hafnium(IV) oxide (P4₂/nmc), Auᵢ defect | hybrid DFT (HSE06) (remark: this charge state isn't settled) | shortest Au–O bond length, q = +4: 1.95 Å | shortest Au–O bond length, q = +3: 1.94 Å | shortest Au–O bond length, q = +1: 2.27 Å | shortest Au–O bond length, q = -1: 2.50 Å | shortest Au–O bond length, q = -3: 2.44 Å